DFT results

| compound | space group | system | theory | remark | result | lab value |
|---|---|---|---|---|---|---|
| Na7B3N3Cl7 | Pmm2 | - | DD-RSH-CAM | - | theoretical Eg 7.48 eV | - |
| ordered Na0.2Li0.8Cl | R-3m | - | r2SCAN | - | ρ 2.13 g/cc; E_hull (compound itself excluded from the hull) 10 meV/atom; crystal binding energy relative to isolated atoms 3.45 eV/atom | - |
| Cs5GdO4 | Cmc21 | - | r2SCAN | the magnetic order is undecided | magnetization M 0.70 Bohr magnetons per atom | - |
| Cd2Al2S5 | P-4 | - | r2SCAN+rVV10 | - | cell volume per atom 23.1 Å³/atom | - |
| monoclinic NiCo2Se4 | C2/m | - | r2SCAN | - | heat of formation -0.31 eV/atom | - |
| 2H-tantalum disulphide | P63/mmc | - | rev-vdW-DF2 | - | magnetization M 0.00 Bohr magnetons per atom | - |
| GaSe, doped with 10^17.6 cm⁻³ Zn, grown at 800 °C with anion share 0.75 | - | - | r2SCAN | in holes, at the solubility limit | log10 of the doping limit per cubic centimeter 17.69 | - |
| NaCaBiCl6 | P312 | - | r2SCAN+rVV10 | - | cell volume per atom 27.1 Å³/atom | - |
| Ra3ScPo2S3 | P63/mcm | (11-21) face | r2SCAN+rVV10 | - | γ_surf 0.65 J/m^2 | - |
| LaCuSe2 | P21/c | - | r2SCAN | - | ρ 6.40 g/cc; E_hull (compound itself excluded from the hull) -17 meV/atom; crystal binding energy relative to isolated atoms 4.76 eV/atom | density = 6.65 g/cm³ (monoclinic, X-ray) |
| Si: the Si(001) surface with 1 P and 1 H added, structure e2c523 | - | - | PBEsol | - | ΔE vs. initial structure -0.71 eV | - |
| TiC metal gate on 1.8 nm of HfO2 over a 0.7 nm SiO2 interfacial layer (3 N introduced into the oxygen plane, 4 Al into the contact plane, 1 B into the second plane) | - | - | PBE | - | threshold gate voltage 0.0929 V; log₁₀(J_gate) -2.99 A/cm²; effective work function φ_eff 4.30 eV; interfacial work of separation 5.76 J/m^2 | - |
| NaZr4Se5 | P63/mmc | - | r2SCAN | - | site magnetic moment (max.) 0.10 μB; Js 0.03 T; absolute value of the spin polarization at EF 51 %; energetic preference for ferromagnetism over the lowest-lying alternative ordering 1 meV per magnetic atom | - |
| K2ZnTe2 | Ibam | - | r2SCAN+rVV10 | - | heat of formation -1.03 eV/atom | - |
| Ca2CuNiN2 | P42/mnm | (001) face | r2SCAN | - | γ_surf 1.37 J/m^2 | - |
| Ca3SnSe4 | I4132 | - | r2SCAN | - | cell volume per atom 26.7 Å³/atom | - |
| La3Sn | I4/mmm | - | PBE | - | magnetization M 0.00 Bohr magnetons per atom | - |
| zabuyelite (dilithium carbonate) | - | ion: Li, by: vacancy | the learned potential PET-MAD (on structures that it relaxed and DFT didn't) | - | activation energy for Li vacancy hopping (machine-learned force field) 0.23 eV; activation energy for lithium migration in all three dimensions by the vacancy mechanism, from a machine-learned interatomic potential 0.35 eV | - |
| beta-molybdenum monoboride | Cmcm | (111) face | r2SCAN+rVV10 | - | γ_surf 2.98 J/m^2 | - |
| Li3GdSi2 | P-3m1 | - | r2SCAN | - | ρ 3.60 g/cc; E_hull (compound itself excluded from the hull) 140 meV/atom; crystal binding energy relative to isolated atoms 3.35 eV/atom; electronic density of states at the Fermi level N(EF) 0.53 per eV per atom | - |
| platinum disulphide | P21/c | - | r2SCAN+D4 | - | magnetization M 0.00 Bohr magnetons per atom | - |
| CsPt2Ga | R-3m | - | PBE | - | cell volume per atom 28.9 Å³/atom | - |
| La3Mg3Ni2Ag | P-62m | (21-31) face, spin polarisation off | r2SCAN | - | γ_surf 0.93 J/m^2 | - |
| Ba2Rh | Fm-3m | (110) face | r2SCAN+rVV10 | - | electron work function 2.42 eV | - |